| formula | case | method | remark | result |
|---|---|---|---|---|
| 4H-SiC | vanadium-for-silicon substitution paired with a sulfur-for-carbon substitution, 4H polytype, charge +1, spin 1, on the quasi-cubic site of C and the quasi-cubic site of Si, about C3v symmetry, nucleus: C with 4 Si at 1.87 to 1.89 Å, 4.05 Å from the atom with the most spin, mean of 6 alike | r2SCAN on HSE06 geometries | in a test radical the isotropic part was over 25% off the all-electron value | ¹³C Fermi contact term a 3.75 MHz; b(¹³C) (where A∥ = a + 2b) 0.51 MHz |
| cubic diamond (C) | Sn<sub>C</sub>-O<sub>C</sub>, charge -1, spin 1/2, about C1 symmetry, nucleus: C with 4 C at 1.52 to 1.55 Å, 2.28 Å from the atom with the most spin | HSE06 hybrid DFT | - | ¹³C Fermi contact term a 55.1 MHz; b(¹³C) (where A∥ = a + 2b) 5.03 MHz; Voronoi spin population of the atom 0.046 electrons; PAW-sphere s spin population of the atom 0.008 electrons; p-orbital spin population in the atom's PAW sphere 0.023 electrons |